Computed values

With r²SCAN+rVV10, we obtain for the PtIn2 (110) (Fm-3m)/ZnAs (010) (Pbca) interface a shortest distance across the interface of 2.51 angstrom and an interfacial dipole of -0.17 eV.